Task: estimate the PBE+D3(BJ) result for a neutral Se-on-Sn antisite in TiSnSe4 in P3m1 (24-atom cell, from the pure elements).
Answer: formation energy 1.4 eV

Q: What does LDA give for the Si(Ga) defect (site 1 of 2) in rhombohedral InGa2Al2As5 in R3m (16.7% Si-doped)?
A: The lattice constant a is 4.052 Å, the lattice constant c is 49.32 Å, the mean distance from the doped site to its 4 nearest neighbours is 2.407 Å and the change in volume per atom is 0.149 %.

Task: estimate the PET-OMat-S+D3(BJ) (machine-learned potential) result for Cd2Zn3S4Se in R3m.
Answer: bulk modulus 64 GPa

Q: What does MS2 give for a neutral Al vacancy (site 4 of 8) in Ti3TaAl8 in Imm2 (24-atom cell)?
A: The density of states within about 0.4 eV of the Fermi level is 0.476 states/eV per atom.